1. K/Ta co-substituted Sr3Ti2O7 (Ruddlesden-Popper phase, 1 K replacing Sr and 1 Ta replacing Ti in 2 f.u.), lowest arrangement found, stress-free, space group Amm2, the ideal Ruddlesden-Popper cell's axes a ≤ b, single domain at 0 K and fixed strain: r2SCAN+rVV10 with PBEsol's Born charges and ε∞ (remark: this method missed its lab check; the cell is polar, so this may be a frozen ferroelectric's response) mean static dielectric constant ε0 89.6, εs along a 124, static κ along the b axis 124, c-axis static κ 21.0
2. polar orthorhombic (Pca21) ZrO2 with La on 6.25% of the cation sites and compensating vacancies on 1.56% of the O sites, (001) epitaxial film, -1% biaxial strain, alloy modeled by one Zr30La2O63 SQS: DFT-r2SCAN (remark: not checked against measurements) average clamped static dielectric constant 26.1, clamped out-of-plane dielectric constant of the film (static) 29.4, direction-averaged optical permittivity 4.99, static relative permittivity εr along the long axis a at constant strain 22.2, clamped static relative permittivity along b 26.7, εcc(0) at fixed strain, c being the polar axis 29.4
3. perovskite (SrTiO3)_4 containing 1 substitutional Hf at Ti positions, (110)-oriented film under -2% epitaxial strain, P1 symmetry, pseudocubic axes a ≤ b, monodomain at 0 K and fixed strain: r2SCAN+rVV10 with PBEsol's Born charges and ε∞ (remark: this method missed its lab check; for one orientation of the dopants; the cell is polar, so this may be a frozen ferroelectric's response; omits the quantum motion that keeps real SrTiO3 non-polar) mean static dielectric constant ε0 139, out-of-plane static κ 67.0, εs along a 83.9, static κ along the b axis 84.1, c-axis static κ 248
4. Hf0.5Zr0.5O2 with the monoclinic P21/c structure, Cr acceptors on 12.5% of the cation sublattice, O-site vacancies (3.12%) providing charge compensation, zero pressure, one Hf14Zr14Cr4O62 SQS: DFT-HSE06 average clamped static dielectric constant 17.4, smallest eigenvalue of the static εr tensor at zero strain change 14.9, intermediate principal low-frequency dielectric constant at constant strain, ionic plus electronic 18.0, highest principal component of the static clamped-strain permittivity 19.5
5. tetragonal (P42/nmc) Hf0.5Zr0.5O2 with Ge on 3.12% of the cation sites and Ti on 3.12% of the cation sites, stress-free, one quasi-random Hf15Zr15GeTiO64 cell: DFT-r2SCAN (remark: the same calculation in r2SCAN+rVV10 missed its lab check; the cell is held, and may deform if free) average clamped static dielectric constant 56.5, smallest eigenvalue of the static εr tensor at zero strain change 18.9, intermediate principal low-frequency dielectric constant at constant strain, ionic plus electronic 70.2, highest principal component of the static clamped-strain permittivity 80.4
6. polar orthorhombic ZrO2 (space group Pca2_1) with 6.25% of the cations replaced by La and 6.25% by Nb, (001) epitaxial film, +2% biaxial strain, alloy modeled by one Zr28La2Nb2O64 SQS: DFT (LDA) (remark: not checked against measurements) average clamped static dielectric constant 29.5, clamped out-of-plane dielectric constant of the film (static) 30.4, direction-averaged optical permittivity 5.57, static relative permittivity εr along the long axis a at constant strain 24.3, clamped static relative permittivity along b 33.8, εcc(0) at fixed strain, c being the polar axis 30.4
7. RP Sr2ZrO4, (001) film at -2% biaxial strain, space group Pbca, the ideal Ruddlesden-Popper cell's axes a ≤ b, single domain at 0 K and fixed strain: DFT (LDA) (remark: not checked against measurements) mean static dielectric constant ε0 22.6, out-of-plane static κ 14.2, εs along a 26.7, static κ along the b axis 26.7, c-axis static κ 14.2
8. rutile-phase TiO2 with 1 substitutional Ge on the Ti sublattice per 8-formula-unit supercell, coherent (101) epilayer on SnO2 substrate, SG P1, ideal rutile crystal axes, single domain, 0 K, const. strain: DFT (LDA) (remark: the same calculation in r2SCAN+rVV10 missed its lab check; the cell is polar, so this may be a frozen ferroelectric's response; undoped rutile TiO2 comes out much too soft) mean static dielectric constant ε0 68.2, out-of-plane static κ 71.2, εs along a 59.1, static κ along the b axis 65.2, c-axis static κ 80.1
9. monoclinic Hf0.5Zr0.5O2 of space group P21/c doped with Y (12.5% of cation sites) and Ce (6.25% of cation sites), compensated by vacancies on 3.12% of O sites, zero pressure, one Hf13Zr13Y4Ce2O62 SQS: DFT-PBEsol (remark: the monoclinic phase is strongly distorted) average clamped static dielectric constant 19.9, smallest eigenvalue of the static εr tensor at zero strain change 18.3, intermediate principal low-frequency dielectric constant at constant strain, ionic plus electronic 19.5, highest principal component of the static clamped-strain permittivity 22.0
10. gallium- and tantalum-doped TiO2 anatase (4 Ga and 4 Ta in place of titanium in 8 formula units), most stable of the configurations tested, unstressed P2/c structure, axes as in ideal anatase with a ≤ b, single-domain constant-strain values at 0 K: DFT-PBEsol (remark: the same calculation in r2SCAN+rVV10 missed its lab check) mean static dielectric constant ε0 14.9, εs along a 15.5, static κ along the b axis 15.5, c-axis static κ 13.7
11. P42/nmc tetragonal ZrO2, Pb on 3.12% of cation sites, compensating O vacancies on 1.56% of O sites, zero pressure, one Zr31PbO63 SQS: DFT-PBEsol (remark: the same calculation in r2SCAN+rVV10 missed its lab check; functionals disagree widely) average clamped static dielectric constant 59.8, smallest eigenvalue of the static εr tensor at zero strain change 21.3, intermediate principal low-frequency dielectric constant at constant strain, ionic plus electronic 78.7, highest principal component of the static clamped-strain permittivity 79.4
12. anatase TiO2, (101) film at +0.5% biaxial strain, space group C2/m, the ideal anatase cell's axes, single domain at 0 K and fixed strain: DFT (LDA) (remark: the same calculation in r2SCAN+rVV10 missed its lab check) mean static dielectric constant ε0 45.9, out-of-plane static κ 47.4, εs along a 51.4, static κ along the b axis 58.4, c-axis static κ 27.8
13. P42/nmc tetragonal Hf0.5Zr0.5O2, Sc on 6.25% of cation sites, compensating O vacancies on 1.56% of O sites, εxx = εyy = +3% referred to the polar phase's (111) plane, this phase's own lowest-energy orientation, one SQS realization, Hf15Zr15Sc2O63: r2SCAN+rVV10 (remark: this method missed its lab check; the tetragonal cell is distorted, and is tetragonal only on average) average clamped static dielectric constant 28.1, static permittivity normal to the film at fixed strain, with its fourfold axis at about 55° to the film's normal 23.4, smallest eigenvalue of the static εr tensor at zero strain change 20.1, intermediate principal low-frequency dielectric constant at constant strain, ionic plus electronic 27.2, highest principal component of the static clamped-strain permittivity 37.0
14. P42/nmc tetragonal HfO2, Cr on 6.25% of cation sites, compensating O vacancies on 1.56% of O sites, zero pressure, one Hf30Cr2O63 SQS: DFT-r2SCAN (remark: the same calculation in r2SCAN+rVV10 missed its lab check; the tetragonal cell is distorted, and is tetragonal only on average; functionals disagree widely) average clamped static dielectric constant 45.5, smallest eigenvalue of the static εr tensor at zero strain change 17.8, intermediate principal low-frequency dielectric constant at constant strain, ionic plus electronic 35.8, highest principal component of the static clamped-strain permittivity 82.9
15. polar orthorhombic (Pca21) ZrO2 with Be on 3.12% of the cation sites and compensating vacancies on 1.56% of the O sites, (001) epitaxial film, -2% biaxial strain, alloy modeled by one Zr31BeO63 SQS: DFT-PBEsol (remark: not checked against measurements) average clamped static dielectric constant 25.5, clamped out-of-plane dielectric constant of the film (static) 29.2, direction-averaged optical permittivity 5.43, static relative permittivity εr along the long axis a at constant strain 21.1, clamped static relative permittivity along b 26.0, εcc(0) at fixed strain, c being the polar axis 29.2
16. Pca2₁ ZrO2 with an uncompensated oxygen-vacancy concentration of 3.12% of the O sublattice, (111) epilayer, biaxial strain ε∥ = 0%, cell contents Zr32O62: r2SCAN+rVV10 (remark: not checked against measurements) average clamped static dielectric constant 25.0, clamped out-of-plane dielectric constant of the film (static) 25.2, direction-averaged optical permittivity 5.51, static relative permittivity εr along the long axis a at constant strain 21.8, clamped static relative permittivity along b 26.6, εcc(0) at fixed strain, c being the polar axis 26.5
17. polar orthorhombic HfO2 with Sn substituting for 12.5% of the cations, zero pressure, one Hf28Sn4O64 SQS: DFT-HSE06 average clamped static dielectric constant 21.4, static relative permittivity εr along the long axis a at constant strain 17.6, clamped static relative permittivity along b 22.6, εcc(0) at fixed strain, c being the polar axis 24.0
18. monoclinic (P21/c) HfO2 with Al on 3.12% of the cation sites and F on 1.56% of the anion sites, stress-free, one quasi-random Hf31AlO63F cell: DFT (LDA) average clamped static dielectric constant 17.3, smallest eigenvalue of the static εr tensor at zero strain change 14.2, intermediate principal low-frequency dielectric constant at constant strain, ionic plus electronic 18.1, highest principal component of the static clamped-strain permittivity 19.5
19. P42/nmc tetragonal HfO2:(Sc,F), Sc on 6.25% of cation sites, F on 3.12% of anion sites, zero pressure, one Hf30Sc2O62F2 SQS: DFT-PBEsol (remark: the same calculation in r2SCAN+rVV10 missed its lab check) average clamped static dielectric constant 72.0, smallest eigenvalue of the static εr tensor at zero strain change 19.0, intermediate principal low-frequency dielectric constant at constant strain, ionic plus electronic 67.2, highest principal component of the static clamped-strain permittivity 130.0
20. tetragonal (P42/nmc) Hf0.5Zr0.5O2 co-doped with 12.5 at.% Gd and 12.5 at.% Ta (cation basis), zero pressure, one Hf12Zr12Gd4Ta4O64 SQS: DFT-r2SCAN (remark: the same calculation in r2SCAN+rVV10 missed its lab check; the tetragonal cell is distorted, and is tetragonal only on average) average clamped static dielectric constant 47.4, smallest eigenvalue of the static εr tensor at zero strain change 23.1, intermediate principal low-frequency dielectric constant at constant strain, ionic plus electronic 47.0, highest principal component of the static clamped-strain permittivity 72.0
21. perovskite compound CaTiO3, (001) film at +3% biaxial strain, space group Pmn21, pseudocubic axes a ≤ b, single domain at 0 K and fixed strain: r2SCAN+rVV10 with PBEsol's Born charges and ε∞ (remark: this method missed its lab check; the cell is polar, so this may be a frozen ferroelectric's response; r2SCAN+rVV10 overestimates undoped CaTiO3's permittivity) mean static dielectric constant ε0 48.9, out-of-plane static κ 56.9, εs along a 44.9, static κ along the b axis 44.9, c-axis static κ 56.9
22. Mo:Hf0.5Zr0.5O2, tetragonal P42/nmc, 12.5% cation-site substitution with 6.25% cation-site vacancies as charge compensation, zero pressure, one Zr14Hf12Mo4O64 SQS: r2SCAN+rVV10 (remark: this method missed its lab check; the tetragonal cell is distorted, and is tetragonal only on average) average clamped static dielectric constant 31.9, smallest eigenvalue of the static εr tensor at zero strain change 24.0, intermediate principal low-frequency dielectric constant at constant strain, ionic plus electronic 33.4, highest principal component of the static clamped-strain permittivity 38.2
23. polar orthorhombic (Pca21) HfO2 with Ca on 3.12% of the cation sites and compensating vacancies on 1.56% of the O sites, (111) film at +2% biaxial strain, one quasi-random Hf31CaO63 cell: DFT-r2SCAN (remark: not checked against measurements) average clamped static dielectric constant 24.2, clamped out-of-plane dielectric constant of the film (static) 22.5, direction-averaged optical permittivity 4.63, static relative permittivity εr along the long axis a at constant strain 20.4, clamped static relative permittivity along b 26.0, εcc(0) at fixed strain, c being the polar axis 26.1
24. t-phase Hf0.5Zr0.5O2 (space group P42/nmc) with 6.25 cation% Ge, εxx = εyy = +2% referred to the polar phase's (001) plane, this phase's own lowest-energy orientation, one SQS realization, Hf15Zr15Ge2O64: r2SCAN+rVV10 (remark: this method missed its lab check; the tetragonal cell is distorted, and is tetragonal only on average) average clamped static dielectric constant 22.8, zero-frequency out-of-plane permittivity, strain-clamped, with in-plane fourfold axis 26.1, smallest eigenvalue of the static εr tensor at zero strain change 17.6, intermediate principal low-frequency dielectric constant at constant strain, ionic plus electronic 24.7, highest principal component of the static clamped-strain permittivity 26.1